AgCu3In4Te8 [P1]
functional: r²SCAN+rVV10
elastic constant (C45): 0.1 GPa
elastic constant (C46): -0.1 GPa
elastic constant (C56): -0.2 GPa

quadruple perovskite Cr4Cu3BiO12 [Im-3]
functional: r²SCAN+U
states at the Fermi level: 0.20 per eV per atom

EuGaAl3 [I4mm]
functional: r²SCAN
magnetisation: 0.80 T
spin polarisation at Fermi level: 21 %

copper indium iridium oxide Cu2InIrO6 [C2/c]
functional: r²SCAN+U
calculated least direct gap: 0.16 eV
calculated band gap with spin-orbit coupling: 0.12 eV

ordered Ba0.5Sr0.5ZnGe [P-3m1]
functional: r²SCAN
reflectance (450 nm): 34 %
reflectance (550 nm): 48 %
reflectance (633 nm): 50 %
reflectance (650 nm): 50 %

BaPtCm2O5 [P4/mbm]
functional: r²SCAN
mean Bader basin volume (Ba): 22.7 Å³
mean Bader basin volume (Pt): 18.4 Å³
mean Bader basin volume (Cm): 16.0 Å³
mean Bader basin volume (O): 12.2 Å³

SrNdIO6 [P-31c]
functional: r²SCAN
distance to the next valence band: 0.00 eV

intermetallic Ti2V2In [I4/mmm]
functional: r²SCAN
net moment: 0.00 μB/atom

copper hafnium nitride CuHf4N3 [R-3m]
functional: r²SCAN
reflectance (450 nm): 65 %
reflectance (550 nm): 58 %
reflectance (633 nm): 64 %
reflectance (650 nm): 64 %

magnesium zirconium niobium nitride Mg2ZrNbN4 [P2/m]
functional: r²SCAN
colour CIELAB (L*): 51
colour CIELAB (a*): -1
colour CIELAB (b*): -20
colour CIELAB (C*): 20

Ag2SeF6 [C2/m]
functional: r²SCAN
volume: 14.6 Å³/atom

TiP2H8Br6 [P-3m1]
functional: HSE06
calculated least direct gap: 2.78 eV
calculated band gap with spin-orbit coupling: 2.70 eV

FeGeOTe [Pbcm]
functional: r²SCAN+rVV10 shifted to the HSE06 gap
calculated onset above band gap: 0.06 eV
onset of direct absorption at 10 per μm: 1.24 eV
efficiency of an ideal solar cell 0.5 μm thick by direct absorption: 26.1 %

Zr4Mn2Ge5 [Ibam]
functional: r²SCAN
nearest neighbours (Mn–Ge): 2.54 Å
nearest neighbours (Zr–Ge): 2.65 Å
nearest neighbours (Ge–Ge): 2.70 Å

intermetallic Sr2PdCu [P21/m]
functional: r²SCAN
states at the Fermi level per eV per atom of its element (Sr 4d): 0.43
states at the Fermi level per eV per atom of its element (Pd 4d): 0.11
states at the Fermi level per eV per atom of its element (Cu 3d): 0.050

niobium cobalt silicide Nb2Co3Si [P63/mmc]
functional: r²SCAN
mean Bader charge (Nb): 1.08 e
mean Bader charge (Co): -0.63 e
mean Bader charge (Si): -0.25 e